DFT results

Formula, Space group, Case, Functional, Ionization potential [eV]
TaGaOCl4, "C2, #5", "atomically thin sheet, 2 ML", r2SCAN+rVV10, 7.14
Sr2PtH6(110) slab, "Cmce, #64", t_film = 10.2 Å, vdW-DF-cx, 3.85
SnInS2Br, "P2_1/m, #11", "atomically thin sheet, 2 ML", DFT (LDA), 6.35
InGaSe3, "Cmc2_1, #36", "atomically thin sheet, layer count 1", DFT (LDA), 6.13